Simulation summary

PbCaSb4O12 (space group No. 162) by MACE-MPA-0 (machine-learned potential) → Hill shear modulus 48.39 GPa, E_Hill 123.8 GPa, elastic constant C11 220.8 GPa, elastic constant C12 95.71 GPa, elastic constant C13 46.64 GPa, elastic constant C33 103.6 GPa
In2Ga2N3As (space group No. 156) by optB88-vdW (remark: doubtful: the k-mesh, or the interpolation on it, may be too coarse) → average DOS within approximately ±0.2 eV of the Fermi level 0.186 states/eV per atom
ZrSSe (space group P3m1) by PBE+D3(BJ) → heat of formation -1.50 eV atom⁻¹
PbSnCl4 (space group No. 12) by PBEsol → calculated Eg 2.39 eV
Hg5SeTe4 (space group No. 8), +0.5% biaxial strain in the (001) plane by Stillinger-Weber (force field) → average volume per atom 32.7 Å^3/atom
CaBe2Ge2-type SrPt2As2, +3% biaxial strain in the (001) plane, other dimensions held by PBEsol → avg. NN distance rNN 2.730 Å, d_min(As–first shell) 2.547 Å, first-shell As bond distance (max.) 2.610 Å
Ge3S2Te (space group No. 164) by LDA (remark: without LO-TO splitting) → highest Γ-point phonon frequency 248 1/cm
InGa3P2As2 (space group No. 25), +1% biaxial strain in the (001) plane, other dimensions held by GLLB-SC → electron band mass 0.07 m_0
SnGe (space group No. 216) by optB88-vdW → average volume per atom 30.5 Å^3/atom
Al2TeS (space group No. 69) by r2SCAN → average volume per atom 25.7 Å^3/atom
TlO4Cl (space group F-43m), +1.5% biaxial strain in the (110) plane by PBE → density 4.211 g/cm³, avg. NN distance rNN 1.763 Å, d_min(O–first shell) 1.467 Å, first-shell O bond distance (max.) 1.469 Å, out-of-plane strain normal to (110) -1.384 %; vs expt.: unstrained TlO4Cl (Pnma): density = 4.89 g/cm³ (288 to 298 K)
Lu6GaAlC2 (space group No. 123) by PBE → calculated Eg 0.00 eV
CaLa4CdSe8 (space group No. 82) by HSE06 → calculated Eg^dir 2.163 eV
GeSi3C3Sn (space group No. 25) by LAK → average DOS within approximately ±0.2 eV of the Fermi level 0.140 states/eV per atom
Ta3Pt3Ge2Si (space group No. 174) by MACE-MPA-0 (machine-learned potential) → heat of formation -0.45 eV atom⁻¹
MoSe2, ultrathin sheet by MS2 → electron band mass 0.52 m_0